DFT results

At the PBEsol level, orthorhombic LuAlO₃ [Imma] shows a bulk modulus B_0 of 202 GPa.
According to PET-OMat-S (machine-learned potential), tetragonal Cs₂MgPbTe₄ [I4̄2m] has a bulk modulus B_0 of 13 GPa.
At the r2SCAN level, Mg2Hf5Zr3Zn2 [Imm2] shows a bulk modulus B_0 of 87 GPa.
At the GFN1-xTB (tight binding) level, tetragonal In₇NP₆ [I4̄m2] shows a bulk modulus B_0 of 67 GPa.
At the PBEsol level, Zr6In3CAs2 [Cm] shows a bulk modulus B_0 of 100 GPa.
At the r2SCAN level, tetragonal Ca₂HgNP [P4/mmm] shows a bulk modulus B_0 of 73 GPa.
At the PBEsol level, hexagonal ZrRhPt [P6₃/mmc] shows a bulk modulus B_0 of 217 GPa.
At the MACE-MPA-0 (machine-learned potential) level, monoclinic TaW₃ [P2/m] shows a bulk modulus B_0 of 336 GPa.
At the MACE-MPA-0 (machine-learned potential) level, tetragonal Sc₃PtIn₂ [P4/mmm] shows a bulk modulus B_0 of 71 GPa.
According to PBEsol, tetragonal HfTi₄NbN₆ [P4/mmm] has a bulk modulus B_0 of 295 GPa.
At the PET-MAD-S 1.6+D3(BJ) (machine-learned potential) level, triclinic RbSnAlF₆ [P1] (remark: doubtful) shows a bulk modulus B_0 of 26 GPa.
According to PET-OMat-S (machine-learned potential), monoclinic ZrTi₃Zn₂N₂ [Pm] has a bulk modulus B_0 of 123 GPa.
At the PBEsol level, orthorhombic AuAs [Imma] shows a bulk modulus B_0 of 90 GPa.
According to PBEsol, trigonal In₆N₅P [P31m] has a bulk modulus B_0 of 119 GPa.
At the PET-OMAD-S (machine-learned potential) level, tetragonal In₂GaPSb₂ [I4̄m2] shows a bulk modulus B_0 of 50 GPa.
At the r2SCAN level, tetragonal CuAl₃As₂Se₂ [P4̄m2] shows a bulk modulus B_0 of 74 GPa.
At the HSE06 level, tetragonal Cu₄As [I4/m] shows a bulk modulus B_0 of 117 GPa.
At the PBEsol level, cubic Sr₂RuGaO₆ [Fm3̄m] (remark: not the ground state) shows a bulk modulus B_0 of 174 GPa.
According to PET-OMat-S (machine-learned potential), rhombohedral In₂Al₂PSb₃ [R3m] has a bulk modulus B_0 of 45 GPa.
At the PET-MAD-S 1.6 (machine-learned potential) level, tetragonal Hf₄RhZn [P4/mmm] shows a bulk modulus B_0 of 119 GPa.
According to rVV10, Hf2PS2 [R-3m] has a bulk modulus B_0 of 54 GPa.
At the PBEsol level, orthorhombic Mg₅Au₃ [Cmmm] shows a bulk modulus B_0 of 72 GPa.
At the PET-OMAD-S (machine-learned potential) level, rhombohedral AgGeP [R3m] shows a bulk modulus B_0 of 62 GPa.
At the MACE-MPA-0 (machine-learned potential) level, monoclinic Hg₂Zn₂Se₃Te [C2] shows a bulk modulus B_0 of 44 GPa.
At the HSE06 level, tetragonal Sc₃Pd₂Au [P4/mmm] shows a bulk modulus B_0 of 116 GPa.
According to PBEsol, tetragonal Ba₄Hf₃O₁₀ [I4/mmm] has a bulk modulus B_0 of 143 GPa.
At the r2SCAN level, tetragonal InGaAl₂Sb₄ [P4̄m2] shows a bulk modulus B_0 of 50 GPa.
At the PBEsol level, monoclinic Ni₃WB₄ [Cm] shows a bulk modulus B_0 of 288 GPa.
At the PBEsol level, cubic HfMnCoGe [F4̄3m] shows a bulk modulus B_0 of 208 GPa.
According to PBEsol, hexagonal SrCuSb [P6̄m2] has a bulk modulus B_0 of 55 GPa.
At the PBEsol level, trigonal NiAu₂AgIn [P3m1] shows a bulk modulus B_0 of 124 GPa.
According to LDA, trigonal Al₂CF₂ [P3̄m1] (remark: doubtful: the cell is unstable against strain in DFT) has a bulk modulus B_0 of 80 GPa.